{"compound": "amorphous SiO2 with 4.1 Si-CH3 groups/nm²", "system": "C atom (in a molecule with no bond to the surface; bonded to 3 H and C; 3.5 Å above the adsorbate-free surface's top heavy atom; one of 2 alike) of intact adsorbed (3-aminopropyl)triethoxysilane, 0.69 nm⁻² coverage", "method": "HSE06 ΔSCF on r2SCAN+rVV10 geometries", "remark": "not checked against measurements; one small patch, and a learned potential made the glass", "core-level C 1s binding-energy shift (relative to C bonded to 3 H and C in gaseous APTES) [eV]": -0.07}